First-principles data

gaseous Sn(Me-amd)2, name: bis(N,N'-dimethylacetamidinato)tin by binary-encounter-Bethe (BEB) theory on Hartree-Fock orbitals with an ωB97M-V threshold (remark: not checked against measurements) -> electron-impact ionization rate coefficient (Maxwellian electrons, kT = 2 eV) 1.9e-15 m³/s, electron-impact ionization rate coefficient (Maxwellian electrons, kT = 3 eV) 1e-14 m³/s, electron-impact ionization rate coefficient (Maxwellian electrons, kT = 5 eV) 5.2e-14 m³/s, electron-impact ionization rate coefficient (Maxwellian electrons, kT = 10 eV) 2.4e-13 m³/s
bare NiAl(110) surface, ordered monolayer of the phosphonic acid C8H19O3P (R-PO(OH)2 → RPO3* + H2, R = octyl), 4.33 molecules per nm², 1 per cell by optB88-vdW on rev-vdW-DF2 geometries (remark: not checked against measurements) -> reaction energy per molecule (from the uncoated surface and the gas, negative if favourable) -3.23 eV
cubic Y2O3, substitutional Hf impurity at the Y site paired with a substitutional Si impurity at the Y site, charge -2, C1 symmetry by PBEsol at r2SCAN's lattice -> mean distance from Si to 2 O neighbours (for the defect's Si) 1.804 Å
TiSi in Pnma, Br trapped at a vacancy of Si, Br next to 5 Ti and 2 Si, including the vacancy's formation, Br taken from Br2 gas, removed Si referred to the pure element by r2SCAN meta-GGA (remark: not checked against measurements) -> solution energy (without zero-point energy) 2.93 eV, solution energy (with zero-point energy) 2.96 eV